{"formula": "α-Sn", "measured": "a = 6.489 Å (α, diamond, below 13 C)", "xc": "PBEsol", "⟨d_NN⟩ [Å]": 2.834, "lattice parameter a [Å]": 6.545, "mean distance between the tin site and the 4 closest atoms [Å]": 2.834}